Calculated properties

a regular Si-N bond near the interface of nitrided SiO2 on the polar faces of 4H-SiC, 1.2 Å into the 4H-SiC from interface 2, the C face, (000-1), of 4H-SiC against nitrided SiO2, total charge 0, reaction: among the atoms of Si-N + H2O, a step that breaks O-H and forms N-H and Si-O | HISS (remark: one path at one site in one model; not checked against measurements) | reaction energy ΔE_r (E_FS − E_IS): 0.08 eV